DFT results

Q: What does r2SCAN give for BeAu$_2$SiSe$_4$ (I$\bar{4}$2m)?
A: The highest zone-centre vibration of the computed cell is 497.2 cm⁻¹.

Task: estimate the HSE06 result for Cs$_3$KAg$_2$Sb$_2$ (Pm).
Answer: highest zone-centre vibration of the computed cell 183.8 cm⁻¹ and energy of mixing from K2AgSb and Cs2AgSb in the Cmcm structure 10.31 meV/atom

Q: What does MACE-MPA-0 (machine-learned potential) give for RbGaGeBr$_2$Cl$_4$ (C2)?
A: The highest zone-centre vibration of the computed cell is 261.9 cm⁻¹.

Task: estimate the PBEsol result for Sn$_3$Pb$_2$SeTe$_4$ (C2/m) (remark: doubtful: differences from other cells or methods may come from unequal k-meshes, smearings or other settings).
Answer: highest zone-centre vibration of the computed cell 120.5 cm⁻¹

Task: estimate the PBEsol result for HfTe (I4$_1$md).
Answer: highest zone-centre vibration of the computed cell 199.6 cm⁻¹

Task: estimate the r2SCAN+rVV10 result for Pb$_2$SeS (P4mm).
Answer: highest zone-centre vibration of the computed cell 210.0 cm⁻¹

Q: What does PBEsol give for HfCu$_3$Se$_4$ (P$\bar{4}$3m)?
A: The highest zone-centre vibration of the computed cell is 260.9 cm⁻¹, the Poisson's ratio (Hill average) is 0.286, the longitudinal speed of sound in a polycrystal is 3.023 km/s, the transverse speed of sound in a polycrystal is 1.654 km/s and the elastic Debye temperature is 196.0 K.

Task: estimate the r2SCAN+D3(BJ) result for Cs$_2$Ag$_2$Si$_3$C (Pmm2).
Answer: highest zone-centre vibration of the computed cell 1209 cm⁻¹

Q: What does PET-MAD-S 1.6+D3(BJ) (machine-learned potential) give for PbCd$_4$Te$_4$Se (Imm2)?
A: The highest zone-centre vibration of the computed cell is 171.1 cm⁻¹.

Q: What does r2SCAN give for In$_3$NPAs (Cm)?
A: The highest zone-centre vibration of the computed cell is 511.4 cm⁻¹.

Task: estimate the PBEsol result for MnPbF$_6$ (P$\bar{1}$) (on the lattice of MnSnF6).
Answer: highest zone-centre vibration of the computed cell 590.2 cm⁻¹ and largest spin moment on one atom 2.487 μB

Task: estimate the SevenNet-l3i5 (machine-learned potential) result for Gd$_3$GaO (P$\bar{4}$m2) (on the lattice of Gd3AlO).
Answer: highest zone-centre vibration of the computed cell 300.9 cm⁻¹